DFT results

[r2SCAN molecular dynamics] Cl-modified (100) Si (2×1 reconstruction, starting termination of 1 OH + 1 H per dimer, OH on one side of the row only, 2.5 Cl-for-OH substitutions per nm²), recoil ejection of Cl from the surface, single trajectory, Cl bonded to 1 surface Si atom and 0.16 Å lower than the highest atom, given 5.048 eV of kinetic energy along the outward normal, 1.18 nm² supercell, T = 0 K: rise of the Cl (at 10.3 fs) = 0.52 Å, rise of the Cl (at 22.3 fs) = 1.03 Å, rise of the Cl (at 35.8 fs) = 1.51 Å, rise of the Cl (at 55.3 fs) = 2.03 Å, rise of the Cl (at 77.8 fs) = 2.51 Å
[r2SCAN molecular dynamics] chlorinated monoclinic HfO2(-111), with 2.3 terminal Cl and 6.9 bridging Cl per nm², recoil ejection of Cl from the surface, kick 25° from the outward normal at a random open azimuth to the Cl atom, which has 1 Cl-Hf bond to the surface and is outermost, 1.31 nm² cell at 0 K, one trajectory after a recoil of 6.091 eV (remark: the fragment may still share charge with the slab where its flight was stopped): rise of the Cl (at 10.93 fs) = 0.55 Å, rise of the Cl (at 21.52 fs) = 1.03 Å, rise of the Cl (at 35.42 fs) = 1.57 Å, rise of the Cl (at 48.72 fs) = 2.02 Å, rise of the Cl (at 65.76 fs) = 2.53 Å, rise of the Cl (at 83.97 fs) = 3.02 Å
[r2SCAN molecular dynamics] α-quartz SiO2(0001) with 9.7 geminal silanols per nm², then modified (OH replaced by Cl: 0.7 per nm²), recoil ejection of Cl from the surface, kick along the outward normal to the Cl atom, which has 1 Cl-Si bond to the surface and is outermost, 1.44 nm² cell at 0 K, one trajectory after a recoil of 6.31 eV: rise of the Cl (at 8.8 fs) = 0.50 Å, rise of the Cl (at 19.3 fs) = 1.03 Å, rise of the Cl (at 31.3 fs) = 1.53 Å, rise of the Cl (at 46.3 fs) = 2.03 Å, rise of the Cl (at 64.3 fs) = 2.53 Å, rise of the Cl (at 85.3 fs) = 3.02 Å
[r2SCAN molecular dynamics] initially bare W(110), then modified (added Cl: 7.1 per nm²), recoil ejection of Cl from the surface, kick along the outward normal to the Cl atom, which has 3 Cl-W bonds to the surface and is outermost, 0.85 nm² cell at 0 K, one trajectory after a recoil of 4.3 eV (remark: the fragment may still share charge with the slab where its flight was stopped): rise of the Cl (at 10.65 fs) = 0.50 Å, rise of the Cl (at 23.43 fs) = 1.03 Å, rise of the Cl (at 38.42 fs) = 1.57 Å, rise of the Cl (at 53.03 fs) = 2.01 Å, rise of the Cl (at 73.34 fs) = 2.54 Å, rise of the Cl (at 96.33 fs) = 3.07 Å
[r2SCAN molecular dynamics] β-Si3N4(0001) with 6.0 NH2 and 6.0 NH per nm², then modified (added HCl: 0.7 per nm²), recoil ejection of Cl from the surface, kick along the outward normal to the Cl atom, which has no covalent bonds to the surface and is outermost, 1.50 nm² cell at 0 K, one trajectory after a recoil of 5.736 eV: rise of the Cl (at 10.3 fs) = 0.57 Å, rise of the Cl (at 19.3 fs) = 1.06 Å, rise of the Cl (at 28.3 fs) = 1.52 Å, rise of the Cl (at 38.8 fs) = 2.04 Å, rise of the Cl (at 49.3 fs) = 2.53 Å
[r2SCAN molecular dynamics] initially bare TiN(100), then modified (N replaced by 3 Cl: 2.8 per nm²), recoil ejection of Cl from the surface, outermost Cl atom with 2 Cl-Ti bonds to the surface, 6.832 eV recoil along the outward surface normal, 0.71 nm² cell, 0 K, single trajectory (remark: the fragment may still share charge with the slab where its flight was stopped): rise of the Cl (at 8.76 fs) = 0.53 Å, rise of the Cl (at 18.16 fs) = 1.06 Å, rise of the Cl (at 26.5 fs) = 1.51 Å, rise of the Cl (at 37.27 fs) = 2.04 Å, rise of the Cl (at 48.99 fs) = 2.55 Å, rise of the Cl (at 61.76 fs) = 3.05 Å